r2SCAN+rVV10 gives NbWO5(ClO2) in P-1 a min. optical phonon freq. of 56 cm^-1, a wavenumber of the highest vibrational mode at the Brillouin zone center with TO–LO splitting of 986 cm^-1, a total width Δω of the hyperbolic spectral ranges of 652 cm^-1 and a lowest polar phonon frequency of 100 cm^-1.
r2SCAN+rVV10 predicts that Pb2PoSe in R-3m has a min. optical phonon freq. of 24 cm^-1 and a wavenumber of the highest vibrational mode at the Brillouin zone center with TO–LO splitting of 132 cm^-1.